Simulation summary

formula, space group, method, result
Na10O3Cl4, I4/mmm, r²SCAN shifted to the HSE06 gap, refractive index n (λ → ∞) 1.59; high-frequency dielectric constant 2.54; optical constant n at 589 nm 1.63; Δn(λ → ∞) 0.001; optical anisotropy Δn (589 nm) 0.000; Abbe number V_d 24
Ga3Ag2Mg, Cmmm, r2SCAN, magnesium electric field gradient (V_zz) -0.77 ×10²¹ V/m²; quadrupole asymmetry parameter for magnesium 0.41; magnitude of C_Q(Mg) 3.73 MHz; highest Mg NQR frequency 1.08 MHz; silver electric field gradient (V_zz) 4.10 ×10²¹ V/m²; quadrupole asymmetry parameter for silver 0.58
HfMn6Ge6, P6/mmm, r2SCAN, number of electrons in occupied 5d states per Hf atom 3.2; Hf 5d-band center vs. E_F (occupied states) -3.01 eV; number of electrons in occupied 3d states per Mn atom 5.9; Mn 3d-band center vs. E_F (occupied states) -2.29 eV; number of electrons in occupied 4s states per Ge atom 1.4; Ge 4s-band center vs. E_F (occupied states) -9.25 eV
AlPuSiH, P-6m2, r2SCAN, average volume per atom 16 A^3/atom
Au2AgCu, I4/mmm, r2SCAN, N_3d(E_F) of Cu in states/(eV·Cu atom) 0.082; N_4d(E_F) of Ag in states/(eV·Ag atom) 0.042; N_5d(E_F) of Au in states/(eV·Au atom) 0.085
AuLaGe3, Cmcm, r2SCAN, average atomic basin volume of lanthanum from Bader analysis 23.0 Å^3; average atomic basin volume of gold from Bader analysis 24.4 Å^3; average atomic basin volume of germanium from Bader analysis 19.8 Å^3
TaBi2YO8, Cmmm, r2SCAN, tantalum electric field gradient (V_zz) -15.1 ×10²¹ V/m²; quadrupole asymmetry parameter for tantalum 0.10; magnitude of C_Q(Ta) 1160 MHz; highest Ta NQR frequency 248 MHz
C11H11FO2, P21, r²SCAN+rVV10, effective mass of holes in the b direction 11 m0